Calculated properties

a-HfO2 slab with 6.7 surface OH per nm², reaction C5H13O2Si* + H2O → C5H14O3Si + H* at a full inhibitor layer of trimethoxy(propyl)silane (bound by Si(nPr)(OMe)3 + H* → SiC5H13O2* + CH4O; 2.5 per nm²), 1.19 nm² supercell
functional: optB88-vdW//r²SCAN+rVV10
remark: r2SCAN+rVV10 missed its lab check on layers' densities and losses; a higher saddle may lie on the way; one patch of a glass that a learned potential made
Ea from the adsorbed state: 1.50 eV
transition-state energy relative to the separated reactants: 0.87 eV

Si(100)-(2×1), with one H on each dimer atom, etch step (*Si)2(*SiH)CF + HF(g) → (*Si)2CHF + *SiHF (HF breaking the C-Si dimer bond; C in place of the reacting Si atom), 1.18 nm² cell
functional: HSE06-D3(BJ)//r²SCAN+rVV10 with a ωB97M-V cluster correction
remark: r2SCAN+rVV10 missed its lab check on barriers
energy barrier from the adsorbed reactants to the transition state: 1.90 eV
transition-state energy relative to the separated reactants: 1.62 eV
backward activation energy Ea,b: 3.81 eV

Si0.5Ge0.5(100)-(2×1) slab whose dimer atoms each carry one H, reaction Si-H* + MoO2Cl2 → Si-MoO2Cl* + HCl (ligand exchange on a hydrogen-ended surface), 1.22 nm² surface cell
functional: RPBE//r²SCAN+rVV10
remark: not checked against measurements; one random arrangement of the alloy
activation barrier from the adsorbed state: 1.45 eV
transition-state energy relative to the separated reactants: 1.87 eV
ΔE‡_rev (adsorbed products): 0.75 eV
overall kinetic barrier for reaction and desorption (largest cumulative climb between any state and a later one): 1.87 eV

amorphous Si3N4 with 4.3 NH2 and 4.3 NH per nm², reaction [C4H10N]H* + RuO4 → [C4H10N]ORuO2(OH)* at a full inhibitor layer of butylamine (bound by BuNH2 → C4H11N*; 1.7 per nm²), 1.16 nm² cell
functional: r²SCAN+rVV10
remark: not checked against measurements; its edge-sharing tetrahedra may be unusually reactive; one patch of a glass that a learned potential made; the adsorbed precursor is ionized, so this holds only at about one per cell; the slab has a lower form
Ea from the adsorbed state: 0.98 eV

α-cristobalite SiO2(101) with 4.9 single Si-OH groups per nm², reaction O-SiMe3* + OH → O-SiMe2(OH)* + Me (ligand's substitution by a radical; following O-H* + SiMe3(NMe2) → O-SiMe3* + HNMe2; the grafted Si is bonded to one O of the surface), 1.63 nm² surface cell
functional: ωB97M-V//r²SCAN+rVV10
remark: not checked against measurements; a barrierless path may exist; other bonds change too
reaction barrier starting from an intermediate, E_act: 1.45 eV
transition-state energy relative to the separated reactants: 0.12 eV
reverse barrier height with respect to an intermediate: 2.05 eV

Ge(100)-(2×1)-H with singly H-terminated dimer atoms, reaction Ge-H* + ZnEt2 → Ge-ZnEt* + C2H6 (ligand exchange on a hydrogen-ended surface), 1.28 nm² surface cell
functional: r²SCAN+rVV10
remark: not checked against measurements
activation barrier from the adsorbed state: 1.09 eV
transition-state energy relative to the separated reactants: 0.52 eV
ΔE‡_rev (adsorbed products): 2.05 eV
overall kinetic barrier for reaction and desorption (largest cumulative climb between any state and a later one): 1.09 eV

a-Al2O3 slab with 7.2 surface OH per nm², reaction WOCl4 → WOCl3* + Cl* (with one of the surface's O pulled off it and onto the W in the product's settled form), 1.11 nm² supercell
functional: ωB97M-V//r²SCAN+rVV10
remark: r2SCAN+rVV10 missed its lab check on barriers; a higher saddle may lie on the way; includes a surface proton's move; one patch of a glass that a learned potential made; other bonds change too; the slab has a lower form
Ea from the adsorbed state: 0.64 eV

hydroxylated rutile SnO2(110), with 4.7 terminal OH and 4.7 bridging OH per nm², reaction O-H* + O-Sn(NMe2)3* → (O)2Sn(NMe2)2* + HNMe2 (later ligand exchange; following O-H* + Sn(NMe2)4 → O-Sn(NMe2)3* + HNMe2; the grafted Sn is bonded to one O and one OH of the surface), 1.29 nm² cell
functional: RPBE//r²SCAN+rVV10
remark: r2SCAN+rVV10 missed its lab check on barriers; a lower path may exist; sensitive to the slab's thickness
activation energy: 0.30 eV